| crystal | space group | system | theory | remark | result |
|---|---|---|---|---|---|
| Rh3Cu | P-6m2 | - | r2SCAN+SOC | doubtful: it includes the strain energy of another functional's geometry | formation energy 0.07 eV per atom |
| Hf2FeSi2 | No. 12 | Al atom occupying a Si lattice site (next to 1 Fe, 7 Hf and 1 Si), 1 in 12 | PBEsol | - | substitution energy 1.32 eV |
| Ba4Ni | No. 43 | neutral missing Ba atom (14-fold site), 30-atom cell | r2SCAN | - | density of states within about 0.4 eV of the Fermi level 0.986 states/eV per atom |
| YCu3P2 | No. 12 | (001) surface plane, 19.0 Å film | HSE06 | - | computed band gap 0.00 eV |